Simulation summary

LDA run on W2Ti2S5Te3 [Cm] finished: N(E) within ~0.4 eV of E_F = 0.574 states/eV per atom